## HBr/SnO<sub>2</sub>(110) (rutile, 2.3 molecules nm⁻² adsorbed on the clean surface), 1.29 nm² slab cell
r2SCAN+rVV10 results
remark: sensitive to the slab's thickness
mean net atomic charge (Bader) of added Br with 1 Sn neighbours: -0.54 e
mean bonded Br-Sn interatomic distance, added Br attached to 1 Sn: 2.553 Å

## SrO-terminated, hydroxylated and reconstructed tetragonal SrTiO<sub>3</sub>(001) surface with two-Sr-bridging OH and lattice OH, after uptake of 5.0 HCl per nm², 1.21 nm² slab cell
r2SCAN+rVV10 results
remark: a rebuilt layer, which a real surface needn't reach
mean net atomic charge (Bader) of added Cl with 3 Sr neighbours: -0.82 e
mean bonded Cl-Sr interatomic distance, added Cl attached to 3 Sr: 2.926 Å

## F-covered Ru(10-10) at a coverage of 8.7 F atoms/nm², starting from the clean surface, 0.92 nm² slab cell
r2SCAN+rVV10 results
remark: its electronic state is in doubt; r2SCAN+rVV10's magnetism here may be an artefact
mean net atomic charge (Bader) of added F with 2 Ru neighbours: -0.60 e
mean bonded F-Ru interatomic distance, added F attached to 2 Ru: 2.048 Å

## AlN(0001) surface with 3/4 ML OH and 1/4 ML H<sub>2</sub>O atop Al, after substitution of Br for 9.0 OH per nm², 1.00 nm² slab cell
r2SCAN+rVV10 results
remark: a rebuilt layer, which a real surface needn't reach; the polar slab has an unscreened field; the starting surface has a lower form
mean net atomic charge (Bader) of added Br with 1 Al neighbours: -0.79 e
mean bonded Br-Al interatomic distance, added Br attached to 1 Al: 2.289 Å

## (111) surface of cubic bixbyite Y<sub>2</sub>O<sub>3</sub>, initially clean, following adsorption of 1.5 HBr nm⁻², 1.94 nm² slab cell
r2SCAN+rVV10 results
mean net atomic charge (Bader) of added Br with 3 Y neighbours: -0.80 e
mean bonded Br-Y interatomic distance, added Br attached to 3 Y: 3.083 Å

## restructured clean β-Si<sub>3</sub>N<sub>4</sub>(0001) after a surface uptake of 6.0 HF nm⁻², 1.50 nm² slab cell
r2SCAN+rVV10 results
remark: a rebuilt layer, which a real surface needn't reach
mean net atomic charge (Bader) of added F with 1 Si neighbours: -0.88 e
mean bonded F-Si interatomic distance, added F attached to 1 Si: 1.594 Å

## initially bare rutile GeO2(110), after replacing 1.9 O per nm² by 2 F each, 1.07 nm² cell
r2SCAN+rVV10 results
remark: sensitive to the slab's thickness
mean net atomic charge (Bader) of added F with 2 Ge neighbours: -0.72 e
mean bonded F-Ge interatomic distance, added F attached to 2 Ge: 1.935 Å

## initially adsorbate-free Si(111)-(2×2) with adatoms and rest atoms, bearing 0.7 adsorbed HCl per nm², 1.53 nm² slab cell
r2SCAN+rVV10 results
remark: a rebuilt layer, which a real surface needn't reach
mean net atomic charge (Bader) of added Cl with 1 Si neighbours: -0.78 e
mean bonded Cl-Si interatomic distance, added Cl attached to 1 Si: 2.089 Å